{"compound": "migration of the N atom deeper into Mo at its (100) surface", "system": "N coverage 1.3 atoms/nm², from the most stable surface site to the most stable subsurface site up to 2.15 Å deep", "method": "RPBE on rescaled rev-vdW-DF2 geometries", "remark": "the same calculation in rev-vdW-DF2 missed its lab check; run without spin, though it may be magnetic", "overall barrier (without zero-point energy) [eV]": 3.86}